## WMoSeS2Te, two-dimensional (2D) nanosheet
Stillinger-Weber (force field) results
enthalpy of mixing from the two-dimensional end members WMoS3Te and WMoSe3Te of the same structure type: 14.04 meV/atom